{"formula": "Cs2MnSiSe4", "sg": "Fddd", "xc": "r2SCAN+rVV10", "m*_DOS (electrons) [mₑ]": 1.4, "conduction band effective density of states Nc at 300 K [per cm³]": 4.3e+19, "gap to the next-higher conduction band in the same spin channel [eV]": 0.00, "hole eff. mass [mₑ]": 9.6, "valence-band density-of-states effective mass [mₑ]": 7.1, "NV (300 K) [per cm³]": 4.7e+20}